Calculated properties

We ran r²SCAN on a Ga atom (bonded to 4 O; 2.90 Å from the defect) at interstitial H (charge -1; as H on metal; nearest metals Ga at 1.6 Å, Ga at 2.9 Å, In at 3.4 Å, In at 3.4 Å and Ga at 3.5 Å) in a-InGaO (In:Ga = 1:5) (remark: not checked against measurements; a learned potential made the glass; usually not the lowest form at this charge; without the cell's charged background, about 0.2 eV higher per unit of positive charge; with the core hole its sign may differ) and found that its initial-state Ga 1s binding-energy shift (relative to its element's mean in the defect-free film) is 0.07 eV and its initial-state Ga 1s binding-energy shift (relative to the same atom without the defect) is 0.05 eV.